Compound, Method, Remark, Mean Born effective charge (BEC) on oxygen atoms [e], Mean Born effective charge (BEC) on silicon atoms [e], Mean Born effective charge (BEC) on tin atoms [e], Mean Born effective charge (BEC) on tungsten atoms [e]
a-Sn0.8Si0.12W0.08Ox, r2SCAN+rVV10, a learned potential made the glass, -2.02, 3.47, 4.21, 5.30